First-principles data

1. gaseous IrFCl2, name: dichlorofluoroiridium: binary-encounter-Bethe (BEB) theory on Hartree-Fock orbitals with an ωB97M-V threshold (remark: not checked against measurements; Hartree-Fock's electronic state may differ from DFT's) electron-impact ionization rate coefficient (Maxwellian electrons, kT = 2 eV) 1.3e-16 m³/s, electron-impact ionization rate coefficient (Maxwellian electrons, kT = 3 eV) 1.4e-15 m³/s, electron-impact ionization rate coefficient (Maxwellian electrons, kT = 5 eV) 1.1e-14 m³/s, electron-impact ionization rate coefficient (Maxwellian electrons, kT = 10 eV) 6.7e-14 m³/s
2. Al3Ti [I4/mmm], (110) surface, outer planes as cut: AlTi/Al2/AlTi/Al2 at depths of 0.0/1.4/2.7/4.1 Å, axes: 3.8 × 3.8 × 8.6 Å: optB88-vdW//rev-vdW-DF2 (remark: not checked against measurements) work function 4.31 eV
3. SiBrCl(a) → SiCl(a) + Br(a) on the Si-terminated (111) face of TiSi2, Strukturbericht C54: harmonic transition-state theory on RPBE//rev-vdW-DF2 (remark: the saddle has no imaginary mode on a rigid slab; the saddle is mainly another motion than the bond's breaking) log10 of the forward rate constant in s⁻¹ (200 °C) 6.1, log10 of the forward rate constant in s⁻¹ (300 °C) 7.3, log10 of the forward rate constant in s⁻¹ (400 °C) 8.1, log10 of the backward rate constant in s⁻¹ (300 °C, per site at unit coverages) 8.1
4. O vacancy near the a-Al2O3/ZnO(11-20) interface, 5.5 Å into the ZnO from interface 1, total charge +1, reaction: H in the O vacancy → the vacancy + H on a nearby anion: r2SCAN + transition-state theory with a kT/h prefactor (remark: one path at one site in one model; the products have a lower arrangement; not checked against measurements) log10 of the zero-point-corrected reverse rate per second (at 125 °C) 2.3, log10 of the zero-point-corrected reverse rate per second (at 400 °C) 6.9
5. CuAu-ordered GaAlAs2 [P-4m2, no. 115], boron incorporated on the aluminum sublattice (B(Al)), ordered alloy, elemental reference states for all atomic chemical potentials: r2SCAN with HSE06 band edges (remark: not checked against measurements) formation energy with Fermi level in mid gap 2.07 eV, most stable charge with Fermi level in mid gap 0.00 e
6. OSG network (SiCOH) of composition Si27C18O45H54 with 1.5 silicon atoms per CH3 group, reaction Si-CH3 + HF → Si-F + CH4 of one molecule with one Si-CH3 bond, one bond chosen for a low TS, 1.83 Å long, coordination 3 O + 1 C at the attacked Si and 3 H + 1 Si at the leaving C, angles to the bond at that C 110°, 111°, 113°: transition-state theory on r2SCAN+rVV10 (remark: not checked against measurements; the glass is a bond-switching model; no tunnelling or back reaction) log10 of the prefactor in s⁻¹ (including the zero-point term, 900 °C) 12.5
7. gaseous Mo(NtBu)2Me2, name: bis(tert-butylimido)dimethylmolybdenum: binary-encounter-Bethe (BEB) theory on Hartree-Fock orbitals with an ωB97M-V threshold (remark: not checked against measurements; Hartree-Fock's electronic state may differ from DFT's) electron-impact ionization rate coefficient (Maxwellian electrons, kT = 2 eV) 7.6e-16 m³/s, electron-impact ionization rate coefficient (Maxwellian electrons, kT = 3 eV) 6.1e-15 m³/s, electron-impact ionization rate coefficient (Maxwellian electrons, kT = 5 eV) 4.2e-14 m³/s, electron-impact ionization rate coefficient (Maxwellian electrons, kT = 10 eV) 2.3e-13 m³/s
8. GaN:Gd (41.7 cat%), layered hexagonal structure with the layers fixed flat, fully relaxed, single Ga28Gd20N48 SQS: r2SCAN+rVV10 volume per cation site 28.27 Å³, c/a ratio 1.337